When a silver-on-gallium substitution in alpha-gallium oxide in R-3c is calculated with r2SCAN meta-GGA, the Bader charge of the Ag atom (defect charge +2) is 1.55 e, the Bader charge of the Ag atom (defect charge +1) is 1.40 e, the Bader charge of the Ag atom (defect charge 0) is 1.25 e, the Bader charge of the Ag atom (defect charge -1) is 1.00 e and the Bader charge of the Ag atom (defect charge -2) is 0.61 e.
We ran r2SCAN meta-GGA on a silver-on-gallium substitution in CuAu-ordered AlAs2Ga (ordered alloy) and found that its Bader charge of the Ag atom (defect charge 0) is 0.12 e, its Bader charge of the Ag atom (defect charge -1) is 0.09 e and its Bader charge of the Ag atom (defect charge -2) is 0.06 e.